Computed values

orthorhombic Ni2MoO5 (space group Ama2)
functional: r²SCAN+U
density: 5.25 g cm⁻³
formation energy with respect to competing phases: 138 meV/atom

B1 PbSe, (210) surface
functional: DFT (r2SCAN)
surface energy γ: 0.3 J/m²

rhombohedral Lu2CoRu3 (space group R-3m), (0001) surface
functional: DFT (r2SCAN)
work function Φ: 2.9 eV

triclinic Cs4AuInSn3 (space group P1), (1-10) surface
functional: DFT (r2SCAN)
surface energy γ: 0.1 J/m²

monoclinic KAlBi (space group P2_1/c)
functional: DFT (r2SCAN)
magnetic moment per atom: 0.0 μ_B/atom

monoclinic BeWO3 (space group P2_1/c)
functional: DFT (r2SCAN)
density: 8.57 g cm⁻³
formation energy with respect to competing phases: 68 meV/atom
atomisation energy per atom: 6.44 eV per atom

LaYMgO4 (space group P212121)
functional: DFT (r2SCAN)
cell volume per atom: 13 A^3/atom

ZnInGeN3 (space group P3m1)
functional: DFT (r2SCAN)
density: 6.20 g cm⁻³
formation energy with respect to competing phases: 262 meV/atom
atomisation energy per atom: 3.68 eV per atom
DOS at the Fermi level: 0.06 per eV per atom